formula  space group  method  result
ThNiSiH  P3m1  r²SCAN  modulus of the hydrogen nuclear quadrupole coupling e²Qq/h 0.013 MHz; frequency of the uppermost H NQR line 0.009 MHz
CaLaNi17  R3m  r²SCAN  local magnetic moment on Ca -0.06 μB; local magnetic moment on La -0.12 μB
PtH2Cl6  C2/c  HSE06  computed minimum direct band gap 2.91 eV; computed E_gap with SO coupling 2.88 eV; computed Eg^dir (with SOC) 2.91 eV
CoPtCu  P4/nmm  r²SCAN  ratio of absorption cross-section to particle volume for a small sphere suspended in water at wavelengths of 400 to 700 nm 15 μm²/μm³; ratio of absorption cross-section to particle volume for a small sphere suspended in water at wavelengths of 700 to 1350 nm 3.3 μm²/μm³
FrCrBr3  C2/m  r2SCAN+U+rVV10  effective density of states at the valence band edge at 300 K 4.8e+20 cm^-3; spacing between the uppermost valence band and the next one of like spin 1.05 eV; depth of the opposite-spin valence-band top below the VBM 0.12 eV
Tl2Cu2S3  Pnma  r²SCAN  formation enthalpy -0.32 eV per atom
MgTaNiIr  F-43m  r²SCAN  average volume per atom 14.8 Å³ per atom
YPd3Cu8  P3m1  r²SCAN  imaginary part of the interband dielectric function at 3 eV 13; imaginary part of the interband dielectric function at 5 eV 6.0
La2YAg5  I4/mmm  r²SCAN  mean net atomic charge of La from Bader analysis 1.31 e; mean net atomic charge of Y from Bader analysis 1.67 e; mean net atomic charge of Ag from Bader analysis -0.86 e
Mg2TaPd3Sb3  Cc  r²SCAN  formation enthalpy -0.56 eV per atom
YCuOTe  P4/nmm  r²SCAN  distance between the nearest yttrium and oxygen atoms 2.26 Å; distance between the nearest copper and tellurium atoms 2.65 Å
VZn3  P4/mmm  r²SCAN  net magnetization 0.00 Bohr magnetons per atom
TiV2Mo2  Cmcm  r²SCAN  DOS at the Fermi level 0.99 per eV per atom
Sc4MgHf  P4/mmm  r²SCAN  imaginary part of the interband dielectric function at 3 eV 9.3; imaginary part of the interband dielectric function at 5 eV 5.1
Sr3In2Bi4  Pnnm  r2SCAN+rVV10  average volume per atom 35.6 Å³ per atom
RbAg2AsSe4  I222  r2SCAN+rVV10  mean net atomic charge of Rb from Bader analysis 0.80 e; mean net atomic charge of Ag from Bader analysis 0.32 e; mean net atomic charge of As from Bader analysis 0.66 e; mean net atomic charge of Se from Bader analysis -0.52 e